Relaxed structures from a DFT study of these cases:
- a 2-atom Zn cluster on bare tetragonal W2N(001), of the β-Mo2N type
- a single Zn adatom on bare tetragonal W2N(001), of the β-Mo2N type
- a 3-atom Zn cluster on bare tetragonal W2N(001), of the β-Mo2N type
- a 4-atom Zn cluster on bare tetragonal W2N(001), of the β-Mo2N type
- a 5-atom Zn cluster on bare tetragonal W2N(001), of the β-Mo2N type
- a 6-atom Zn cluster on bare tetragonal W2N(001), of the β-Mo2N type

They can include metastable forms and reference structures, such as a clean host or a free molecule. Learned potentials proposed many of the starting structures, and made any amorphous part.

A slab (N32W64Zn6), relaxed in RPBE with the first 48 atoms held:
102
Lattice="12.1025 0 0 0 12.1025 0 0 0 24.8" pbc="T T F"
W 3.026 0 2
W 9.077 0 2
W 0 3.026 2
W 6.051 3.026 2
W 3.026 6.051 2
W 9.077 6.051 2
W 0 9.077 2
W 6.051 9.077 2
N 4.538 1.513 2.143
N 10.59 1.513 2.143
N 1.513 4.538 2.143
N 7.564 4.538 2.143
N 4.538 7.564 2.143
N 10.59 7.564 2.143
N 1.513 10.59 2.143
N 7.564 10.59 2.143
W 0 0 2.286
W 6.051 0 2.286
W 3.026 3.026 2.286
W 9.077 3.026 2.286
W 0 6.051 2.286
W 6.051 6.051 2.286
W 3.026 9.077 2.286
W 9.077 9.077 2.286
W 1.513 1.513 3.96
W 7.564 1.513 3.96
W 4.538 4.538 3.96
W 10.59 4.538 3.96
W 1.513 7.564 3.96
W 7.564 7.564 3.96
W 4.538 10.59 3.96
W 10.59 10.59 3.96
N 3.026 0 4.103
N 9.077 0 4.103
N 0 3.026 4.103
N 6.051 3.026 4.103
N 3.026 6.051 4.103
N 9.077 6.051 4.103
N 0 9.077 4.103
N 6.051 9.077 4.103
W 4.538 1.513 4.246
W 10.59 1.513 4.246
W 1.513 4.538 4.246
W 7.564 4.538 4.246
W 4.538 7.564 4.246
W 10.59 7.564 4.246
W 1.513 10.59 4.246
W 7.564 10.59 4.246
W 3.023 9.078 5.972
N 1.509 1.512 6.13
N 7.559 1.505 6.125
N 4.543 4.537 6.126
N 10.597 4.546 6.128
N 1.526 7.577 6.142
N 7.567 7.56 6.127
N 4.524 10.578 6.137
N 10.591 10.594 6.131
W 12.083 0.019 6.201
W 3.026 3.025 6.17
W 9.078 3.027 6.185
W 6.074 6.028 6.194
W 0.013 6.065 6.235
W 9.078 9.08 6.179
W 6.038 12.087 6.232
W 3.065 0.04 6.393
W 9.077 0.004 6.4
W 6.058 3.027 6.398
W 12.098 3.023 6.401
W 2.982 6.004 6.391
W 9.073 6.047 6.403
W 12.059 9.037 6.397
W 6.091 9.113 6.389
N 3.026 9.078 8.034
W 4.487 1.506 8.138
W 10.562 1.542 8.072
W 1.571 4.543 8.139
W 7.591 4.513 8.072
W 4.516 7.605 8.08
W 10.596 7.617 8.141
W 7.559 10.538 8.138
W 1.545 10.561 8.094
W 1.53 1.443 8.199
W 7.589 1.539 8.154
W 10.567 4.51 8.158
W 4.523 4.606 8.198
W 1.404 7.452 8.24
W 7.492 7.584 8.198
W 10.654 10.575 8.202
W 4.654 10.689 8.236
N 3.029 3.024 8.347
N 12.03 0.072 8.41
N 6.12 5.983 8.4
N 9.073 9.075 8.362
N 6.137 0.081 8.451
N 9.076 3.025 8.546
N 12.017 5.965 8.455
Zn 3.085 6.162 9.932
Zn 0.096 9.114 9.934
Zn 3.002 11.997 9.934
Zn 5.966 9.037 9.995
Zn 3.037 9.061 10.327
Zn 4.94 8.849 12.408
